Simulation summary

With r2SCAN+rVV10 shifted to the HSE06 gap, we obtain for C16H13ClO3 in P-1 a n(589 nm) at 39° from the a axis of 1.64, a 589 nm refractive index along an indicatrix axis inclined at 26° to b of 1.89 and a n(589 nm) at 56° from the a axis of 2.00. Calculations on PbAl2Si2O8 in C2/c with r2SCAN shifted to the HSE06 gap + spin-orbit coupling yield a refractive index at 589 nm for light polarized almost perpendicular to the bc plane of 1.71, a refractive index at 589 nm for light polarized along b of 1.72 and an index of refraction at 589 nm for light polarized 9° from the c-axis of 1.73.